First-principles data

GaN, complex of cadmium on the gallium site and zinc on the gallium site, charge -1, spin 1/2, about C1 symmetry, nucleus: Ga with 4 N at 1.92 to 1.95 Å, 3.54 Å from the atom with the most spin by HSE06 (remark: the isotropic part lacks core polarization) → ⁶⁹Ga A-tensor eigenvalue of least magnitude -16.9 MHz, middle principal value of A(⁶⁹Ga) by magnitude -17.8 MHz, gallium-69 hyperfine parameter along the principal axis of strongest coupling -18.3 MHz